DFT results

InAl3As4 (P-43m), Li on Al's site, an ordered alloy by hybrid DFT (HSE06) (remark: this charge state isn't settled) → d_min(Li–As), q = +1 2.55 Å, Li off-site displacement, q = +1 0.19 Å